At the EV93 level, MnV4 [R-3m, rhombohedral] shows a D(E) averaged from about 0.2 eV below to about 0.2 eV above EF of 1.074 states/eV per atom.